Simulation summary

Formula  System  Method  Remark  Change in the conduction-band Schottky barrier with dopant segregation (doped − undoped) [eV]
Zr_Co at the 7-fold CoSi2(001)/Si(001) interface  areal density 1.69 × 10¹⁴ cm⁻²  HSE06  another sort of site lies lower; a lone dopant may differ; an idealized interface; the same calculation in r2SCAN failed its lab check  -0.33
Pt dopant on the interfacial Ti site of the Ti5Si3(0001)/Si(111) contact  areal density 1.95 × 10¹⁴ cm⁻²  r2SCAN  another sort of site lies lower; a lone dopant may differ; an idealized interface; this method failed its lab check  -0.04
C impurity at the P site of the TiN(001)/InP(001) heterointerface  areal density 1.43 × 10¹⁴ cm⁻²  HSE06  the Fermi level reaches a band edge; a coarse k-mesh; an idealized interface; the same calculation in r2SCAN failed its lab check on Si and Ge  1.00
Al in place of Si at the interface of CoSi2(110) on Si(110)  1.59×10¹⁴ per cm²  r2SCAN  an idealized interface; this method failed its lab check  0.02
Sb in place of Ge or Si at the interface of PtSi(110) on Si0.5Ge0.5(111)  0.63×10¹⁴ per cm²  r2SCAN  the Fermi level reaches a band edge; an idealized interface; this method failed its lab check  -0.01
CoSi2(110)/Si(110) interface with Sn substituted for Si  areal density 0.8 × 10¹⁴ cm⁻²  r2SCAN  an idealized interface; this method failed its lab check  -0.02
selenium impurity on the arsenic site at the Al(001)/GaAs(001) interface, arsenic-terminated  areal density 1.56 × 10¹⁴ cm⁻²  r2SCAN  an idealized interface; this method failed its lab check on Si and Ge  -0.31
H as an interstitial at the interface of ScSi(010) on Si(001)  1.69×10¹⁴ per cm²  r2SCAN  the Fermi level reaches a band edge; an idealized interface; this method failed its lab check  0.00